gaseous SnCl4(NHMe2), name: tetrachloro(dimethylamine)tin / binary-encounter-Bethe (BEB) theory on G0W0 levels//ωB97X-D3(BJ) (remark: not checked against measurements) / total electron-impact ionization cross section at 12 eV: 0.367 Å² / total electron-impact ionization cross section at 15 eV: 3.54 Å² / total electron-impact ionization cross section at 20 eV: 9.65 Å² / total electron-impact ionization cross section at 30 eV: 18.1 Å² / total electron-impact ionization cross section at 50 eV: 24.6 Å² / total electron-impact ionization cross section at 70 eV: 25.7 Å²
gaseous ZnCl(hfac), name: chloro(hexafluoroacetylacetonato)zinc / binary-encounter-Bethe (BEB) theory on G0W0 levels//ωB97X-D3(BJ) (remark: not checked against measurements) / total electron-impact ionization cross section at 12 eV: 0.212 Å² / total electron-impact ionization cross section at 15 eV: 1.41 Å² / total electron-impact ionization cross section at 20 eV: 4.59 Å² / total electron-impact ionization cross section at 30 eV: 11.3 Å² / total electron-impact ionization cross section at 50 eV: 18.8 Å² / total electron-impact ionization cross section at 70 eV: 21.7 Å²
gaseous WF5(SMe), name: pentafluoro(methanethiolato)tungsten / binary-encounter-Bethe (BEB) theory on G0W0 levels//ωB97X-D3(BJ) (remark: not checked against measurements) / total electron-impact ionization cross section at 12 eV: 0.220 Å² / total electron-impact ionization cross section at 15 eV: 0.942 Å² / total electron-impact ionization cross section at 20 eV: 3.68 Å² / total electron-impact ionization cross section at 30 eV: 8.80 Å² / total electron-impact ionization cross section at 50 eV: 13.8 Å² / total electron-impact ionization cross section at 70 eV: 15.6 Å²
gaseous iPrOH, name: isopropanol / binary-encounter-Bethe (BEB) theory on G0W0 levels//ωB97X-D3(BJ) (remark: not checked against measurements) / total electron-impact ionization cross section at 12 eV: 0.102 Å² / total electron-impact ionization cross section at 15 eV: 0.885 Å² / total electron-impact ionization cross section at 20 eV: 3.13 Å² / total electron-impact ionization cross section at 30 eV: 6.69 Å² / total electron-impact ionization cross section at 50 eV: 9.79 Å² / total electron-impact ionization cross section at 70 eV: 10.6 Å²
gaseous H2S, name: hydrogen sulfide / binary-encounter-Bethe (BEB) theory on G0W0 levels//ωB97X-D3(BJ) (remark: not checked against measurements) / total electron-impact ionization cross section at 12 eV: 0.270 Å² / total electron-impact ionization cross section at 15 eV: 0.869 Å² / total electron-impact ionization cross section at 20 eV: 2.05 Å² / total electron-impact ionization cross section at 30 eV: 3.57 Å² / total electron-impact ionization cross section at 50 eV: 4.59 Å² / total electron-impact ionization cross section at 70 eV: 4.66 Å²
gaseous C2H3F, name: fluoroethylene / binary-encounter-Bethe (BEB) theory on G0W0 levels//ωB97X-D3(BJ) (remark: not checked against measurements) / total electron-impact ionization cross section at 12 eV: 0.144 Å² / total electron-impact ionization cross section at 15 eV: 0.481 Å² / total electron-impact ionization cross section at 20 eV: 1.48 Å² / total electron-impact ionization cross section at 30 eV: 3.38 Å² / total electron-impact ionization cross section at 50 eV: 5.20 Å² / total electron-impact ionization cross section at 70 eV: 5.78 Å²
gaseous ZnCl(NSi2H6), name: chloro(disilylamido)zinc / binary-encounter-Bethe (BEB) theory on G0W0 levels//ωB97X-D3(BJ) (remark: not checked against measurements) / total electron-impact ionization cross section at 12 eV: 0.276 Å² / total electron-impact ionization cross section at 15 eV: 2.31 Å² / total electron-impact ionization cross section at 20 eV: 6.14 Å² / total electron-impact ionization cross section at 30 eV: 11.3 Å² / total electron-impact ionization cross section at 50 eV: 15.2 Å² / total electron-impact ionization cross section at 70 eV: 16.0 Å²
gaseous TaCl4(OMe), name: tetrachloro(methoxo)tantalum / binary-encounter-Bethe (BEB) theory on G0W0 levels//ωB97X-D3(BJ) (remark: not checked against measurements) / total electron-impact ionization cross section at 12 eV: 0.293 Å² / total electron-impact ionization cross section at 15 eV: 2.96 Å² / total electron-impact ionization cross section at 20 eV: 8.38 Å² / total electron-impact ionization cross section at 30 eV: 15.7 Å² / total electron-impact ionization cross section at 50 eV: 21.4 Å² / total electron-impact ionization cross section at 70 eV: 22.6 Å²
gaseous WO2(OtBu)2, name: bis(tert-butoxo)dioxotungsten / binary-encounter-Bethe (BEB) theory on Hartree-Fock orbitals with an ωB97M-V threshold (remark: not checked against measurements) / total electron-impact ionization cross section at 12 eV: 0.138 Å² / total electron-impact ionization cross section at 15 eV: 1.35 Å² / total electron-impact ionization cross section at 20 eV: 6.88 Å² / total electron-impact ionization cross section at 30 eV: 16.3 Å² / total electron-impact ionization cross section at 50 eV: 25.2 Å² / total electron-impact ionization cross section at 70 eV: 27.9 Å²